[PBEsol] Co2Cu3NiRu (Amm2, orthorhombic): volume per atom = 11.2 A^3/atom
[r2SCAN+SOC] Sc10Sn3Sb3 (P-62m), neutral Sb vacancy, 32-atom cell: DOS within ~0.4 eV of EF = 0.865 states/eV per atom